According to DD-RSH-CAM, N on O's site in SrAl2GeO6 (C2/c) (site 8f at 0.14 0.21 0.7) has a trap level E_t − E_v (0/+1) of 2.95 eV, a trap depth E_c − E_t (0/+1) of 5.18 eV, a trap level E_t − E_v (−1/0) of 4.74 eV and a trap depth E_c − E_t (−1/0) of 3.38 eV.

At the r²SCAN with HSE06 band edges level, the point defect Gd_In in In6TeO12 (R-3, rhombohedral) shows a number of unpaired electrons outside 4f shells in charge state +1 of 1 and a number of unpaired electrons outside 4f shells in charge state 0 of 0.00.

According to HSE06 hybrid DFT, Sb vacancy in InAl2Sb3 (Cc) (site 4a at 0.13 0.09 0.39) (remark: further charges may be stable) has a trap level E_t − E_v (−1/+1) of 0.62 eV, a trap depth E_c − E_t (−1/+1) of 0.99 eV, a trap level E_t − E_v (−3/−1) of 1.32 eV and a trap depth E_c − E_t (−3/−1) of 0.30 eV.

At the HSE06 hybrid DFT level, the point defect Si_i in gamma-YPS shows a trap level E_t − E_v (−2/0) of 5.13 eV and a trap depth E_c − E_t (−2/0) of 1.60 eV.

At the r2SCAN meta-GGA level, the eta-MgZn2 (0001) surface (P6_3/mmc, hexagonal) (top layer a half layer of Mg, then Zn) shows an electron work function of 4.09 eV.

At the r²SCAN+rVV10 with HSE06 band edges level, the point defect V_Si in AgAlSiSe4 (I-4, tetragonal) (remark: further charges may be stable) shows a trap level E_t − E_v (+1/+2) of 0.74 eV, a trap depth E_c − E_t (+1/+2) of 2.20 eV, a trap level E_t − E_v (0/+1) of 0.76 eV, a trap depth E_c − E_t (0/+1) of 2.18 eV, a trap level E_t − E_v (−1/0) of 1.22 eV and a trap depth E_c − E_t (−1/0) of 1.72 eV.

At the r2SCAN meta-GGA level, the tetragonal copper manganese arsenide (100) surface (top layer a half layer of MnCuAs, then MnCuAs) shows an outward shift δz of outer Mn atoms with respect to mid-slab of -0.48 Å, an outward shift δz of outer Cu atoms with respect to mid-slab of -0.45 Å and an outward shift δz of outer As atoms with respect to mid-slab of -0.05 Å.

According to r2SCAN meta-GGA, the NaIn (110) surface (Fd-3m, cubic) (top layer NaIn, then NaIn) has an isotropic surface stress f (tensile positive) of 0.8 N/m.